Calculated properties

With r2SCAN+rVV10, we obtain for C<sub>9</sub>H<sub>14</sub>BrN (space group P2<sub>1</sub>, No. 4) a 4p-projected electron count per Br site in the occupied bands of 5.7 and a mean energy of the filled bromine 4p states measured from the valence band edge of -0.65 eV.
Calculations on SrCa2Au3 (space group Cmmm) with r2SCAN yield a σ<sub>abs</sub>/V for a small spherical nanoparticle in water at λ = 400–700 nm of 37 μm²/μm³ and a σ<sub>abs</sub>/V for a small spherical nanoparticle in water at λ = 700–1350 nm of 6.4 μm²/μm³.